At the DD-PBE0 on HSE06 geometries level, oxygen substituting for nitrogen neighboring oxygen substituting for nitrogen in 2H-aluminum nitride (charge state -1, total spin 1/2, approximate point group C1) (remark: this charge is never the stable one) shows a summed spin population Σρ(Al) of 0.68 electrons, a summed spin population Σρ(N) of 0.29 electrons and a summed spin population Σρ(O) of 0.03 electrons.
At the HSE06 hybrid DFT level, Y on Al's site next to a vacancy of O in α-Al2O3 in R-3c (charge +1, spin 1/2, about C1 symmetry) shows a summed spin population Σρ(Al) of 0.48 electrons, a summed spin population Σρ(O) of 0.28 electrons and a summed spin population Σρ(Y) of 0.24 electrons.